{"formula": "Ta3WS6Te2", "sg": "P1", "xc": "LDA", "density of states within about 0.4 eV of the Fermi level [states/eV per atom]": 0.540}
{"formula": "HfMoSi", "sg": "Pnma", "case": "neutral silicon monovacancy, 24-atom host supercell, chemical potentials taken from the elemental phases", "xc": "r2SCAN", "formation energy [eV]": 4.04}
{"formula": "ordered Mg0.25Cd0.5Hg0.25Te", "sg": "P3m1", "xc": "HSE06", "volume [Å³ per atom]": 35.0}
{"formula": "ordered Zr0.75Ti0.25Se2", "sg": "R-3m", "xc": "rev-vdW-DF2", "calculated band gap [eV]": 0.00}
{"formula": "GaAl6P4As3", "sg": "Imm2", "case": "Ge substituting for P (site 2 of 2), 1 in 8", "xc": "r2SCAN+D3(BJ)", "remark": "doubtful", "net spin moment of the cell [μB]": 0.226, "largest spin moment on one atom [μB]": 0.043}
{"formula": "ScPt2Zn", "sg": "I-4m2", "case": "(100) surface, 7.6 Å film", "xc": "SCAN+rVV10", "calculated band gap [eV]": 0.00}
{"formula": "Li8S3O", "sg": "Pm-3m", "xc": "r2SCAN", "remark": "doubtful: it includes the strain energy of another functional's geometry", "energy of mixing from Li2S and Li2O in the Fm-3m structure [meV/atom]": 87.90}
{"formula": "ordered Rb0.2Na0.8I", "sg": "C2/m", "xc": "HSE06", "volume [Å³ per atom]": 37.6}